Computed values

Crystal & Space group & Functional & Remark & Result \\
\hline
DyLi$_{2}$NpO$_{6}$ & R$\bar{3}$ & r²SCAN & 4f levels left out & computed minimum direct band gap 1.42 eV; computed energy gap including spin-orbit interaction 1.07 eV; computed direct band gap with SOC 1.10 eV \\
Ba$_{2}$LaO$_{6}$Rh & C2/m & r²SCAN & - & E$_{f}$ -2.47 eV/atom \\